| compound | system | method | energy of substitution [eV] |
|---|---|---|---|
| spinel Mg<sub>2</sub>SiO<sub>4</sub> | Hf substituting for Mg (Hf<sub>Mg</sub>), substituted fraction x = 1/8 | r2SCAN | 3.34 |